DFT results

Task: estimate the r²SCAN result for Sr4Pd3Ge [Pmm2, no. 25].
Answer: calculated band gap 0.00 eV

Q: What does HSE06 give for LiCaAs [Pnma]?
A: The calculated band gap is 1.86 eV.